DFT results

With DFT-PBEsol, we obtain for a neutral N vacancy (site 3 of 3) in Ga5AlN5P in R3 (24-atom cell) a mean outward displacement of first-shell atoms from the defect site of -0.038 angstrom and a maximum host-atom displacement Δr_max of 0.181 angstrom.
With PBE+D3(BJ), we obtain for a neutral selenium-site vacancy (next to 2 Nb and 1 W) in orthorhombic NbW2MoSe8 in Pmm2, orthorhombic (calculated in a cell of 24 atoms) a mean outward displacement of first-shell atoms from the defect site of -0.110 angstrom and a maximum host-atom displacement Δr_max of 0.147 angstrom.
Calculations on a neutral tellurium-site vacancy (next to 3 Nb) in hexagonal NbWTe4 in P-6m2, hexagonal (calculated in a cell of 24 atoms) with rev-vdW-DF2 yield a mean outward displacement of first-shell atoms from the defect site of 0.255 angstrom.
With DFT-r2SCAN, we obtain for a neutral potassium-site vacancy in monoclinic KFeSe2 in C2, monoclinic (calculated in a cell of 32 atoms) a mean outward displacement of first-shell atoms from the defect site of 0.054 angstrom and a maximum host-atom displacement Δr_max of 0.201 angstrom.
Calculations on a neutral selenium-site vacancy (site 1 of 2) in monoclinic ordered PbSe0.8Te0.2 in C2/m, monoclinic (calculated in a cell of 30 atoms) with DFT-PBEsol yield a mean outward displacement of first-shell atoms from the defect site of -0.094 angstrom and a maximum host-atom displacement Δr_max of 0.142 angstrom.
With DFT-r2SCAN, we obtain for a neutral platinum-site vacancy (next to 4 Ge, 4 Ni and 2 Si) in monoclinic Pt2Ni2SiGe3 in Pm, monoclinic (calculated in a cell of 32 atoms) a mean outward displacement of first-shell atoms from the defect site of -0.107 angstrom and a maximum host-atom displacement Δr_max of 0.300 angstrom.
Calculations on a neutral zirconium-site vacancy (site 2 of 2) in orthorhombic ordered Hf0.25Zr0.75O2 in Amm2, orthorhombic (calculated in a cell of 24 atoms) with DFT-PBEsol yield a mean outward displacement of first-shell atoms from the defect site of 0.274 angstrom and a maximum host-atom displacement Δr_max of 0.345 angstrom.
Calculations on a neutral selenium-site vacancy in hexagonal MoSeTe in P-6m2, hexagonal (calculated in a cell of 24 atoms) with rev-vdW-DF2 yield a mean outward displacement of first-shell atoms from the defect site of -0.023 angstrom and a maximum host-atom displacement Δr_max of 0.040 angstrom.
With DFT-PBE, we obtain for a neutral selenium-site vacancy (next to 4 Zn) in trigonal CdZnSSe in P3m1, trigonal (calculated in a cell of 36 atoms) a mean outward displacement of first-shell atoms from the defect site of -0.043 angstrom and a maximum host-atom displacement Δr_max of 0.908 angstrom.
With DFT-PBEsol, we obtain for a neutral nitrogen-site vacancy (next to 2 Mo, 3 Ta and 1 W) in orthorhombic TaWMoN3 in Pmn21, orthorhombic (calculated in a cell of 24 atoms) a mean outward displacement of first-shell atoms from the defect site of -0.011 angstrom and a maximum host-atom displacement Δr_max of 0.089 angstrom.
Calculations on a neutral magnesium-site vacancy (8-fold site) in hexagonal ordered Mg0.625Hg0.375 in P63/mcm, hexagonal (calculated in a cell of 32 atoms) with DFT-r2SCAN yield a mean outward displacement of first-shell atoms from the defect site of -0.088 angstrom and a maximum host-atom displacement Δr_max of 0.160 angstrom.
Calculations on a neutral sodium-site vacancy in cubic Na6O2BrCl in Fm-3m, cubic (calculated in a cell of 40 atoms) with DFT-r2SCAN yield a mean outward displacement of first-shell atoms from the defect site of 0.107 angstrom and a maximum host-atom displacement Δr_max of 0.168 angstrom.